DFT results

| compound | symmetry | system | theory | remark | result |
|---|---|---|---|---|---|
| Na$_3$In | Fm$\bar{3}$m | - | DFT-LDA | - | DOS within ~0.2 eV of E$_F$ 0.540 states/eV per atom; mean Fermi velocity ⟨v$_F$⟩ 6.610 10⁵ m/s |
| WMo$_2$ | Fmmm | (100)-plane biaxial strain: -1% | DFT (PBE) | - | DOS within ~0.2 eV of E$_F$ 0.547 states/eV per atom; mean Fermi velocity ⟨v$_F$⟩ 7.605 10⁵ m/s; strain-induced change in total energy 5.673 meV/atom; average in-plane stress (tensile positive) -5.415 GPa |
| ReSSe | R3m | - | PBE+D3(BJ) | - | DOS within ~0.2 eV of E$_F$ 0.709 states/eV per atom; mean Fermi velocity ⟨v$_F$⟩ 3.434 10⁵ m/s |
| RuNiAl$_2$ | P4/mmm | ε_[100] = -1%, uniaxial | DFT (PBE) | - | DOS within ~0.2 eV of E$_F$ 0.346 states/eV per atom; mean Fermi velocity ⟨v$_F$⟩ 5.334 10⁵ m/s |
| hexagonal VInP2Br2 | P-6m2 | constrained to the InVP2I2 lattice | PBE+D3(BJ) | - | DOS within ~0.2 eV of E$_F$ 0.747 states/eV per atom |
| V$_2$TaWC$_4$ | C2/m | - | DFT (r2SCAN) | - | DOS within ~0.2 eV of E$_F$ 0.417 states/eV per atom |
| LiAg$_2$Al$_2$ | P4/nmm | - | DFT (PBEsol) | doubtful | DOS within ~0.2 eV of E$_F$ 0.403 states/eV per atom |
| B2 MgSc | - | - | DFT (PBE) | - | DOS within ~0.2 eV of E$_F$ 1.228 states/eV per atom; mean Fermi velocity ⟨v$_F$⟩ 3.245 10⁵ m/s |